Simulation summary

| Formula | Symmetry | Theory | Density [g/cm³] | Cohesive energy [eV/atom] | States at Fermi level [per eV per atom] |
|---|---|---|---|---|---|
| Mn4FeCo2Al | No. 129 | r2SCAN | 6.84 | 4.03 | 0.29 |